Simulation summary

With DFT (PBE), we obtain for ErS2 (space group #14) (gap: HSE06, wavelength: 589, thickness: 500) (remark: 4f levels left out) a calculated Kane energy parameter of the lowest vertical band-to-band transition of 0.00 eV.
Calculations on Mg2(SeO3)(TeO3) (space group #31) with DFT (r2SCAN) yield a net spin moment of 0.00 μ_B/atom.